Simulation summary

strontium cobalt tungsten oxide Sr2CoWO6 (I4/m, no. 87), (100) surface, slab thickness = 8.3 Å by r²SCAN+rVV10 (remark: not the ground state) -> surface energy 1.46 J/m²